Computed values

Task: estimate the r2SCAN+rVV10 result for BaLa9As8SeS in Cm.
Answer: theoretical Eg 0.00 eV

Q: What does r2SCAN meta-GGA give for NaSr4SnSe2S2 in P-42m?
A: The theoretical Eg is 0.00 eV.

Task: estimate the HSE06 hybrid DFT result for La2B8O15 in P2/c.
Answer: theoretical Eg 7.12 eV

Q: What does HSE06 hybrid DFT give for TlIn15Sn16O56 in R-3m?
A: The theoretical Eg is 1.85 eV.

Task: estimate the HSEsol result for Mg4AgP3 in Imm2.
Answer: theoretical Eg 1.18 eV

Task: estimate the HSE06 hybrid DFT result for Li4BiTa2SbO12 in Pc.
Answer: theoretical Eg 2.68 eV

Task: estimate the HSE06 hybrid DFT result for MgPH in P42/mbc.
Answer: theoretical Eg 3.05 eV

Q: What does r2SCAN meta-GGA give for Hf3Pd2CuInSn2 in P3m1?
A: The theoretical Eg is 0.27 eV.

Task: estimate the r2SCAN meta-GGA result for ZnBe2S3 in P61.
Answer: theoretical Eg 4.19 eV

Q: What does HSE06 hybrid DFT give for RbTiO(OH)3 in R-3?
A: The theoretical Eg is 6.55 eV.

Task: estimate the HSE06 hybrid DFT result for Hf3Sn7O20 in P2/m.
Answer: theoretical Eg 3.11 eV

Task: estimate the G0W0 with spin-orbit coupling result for Pb3SnO5 in Pmc21.
Answer: theoretical Eg 3.39 eV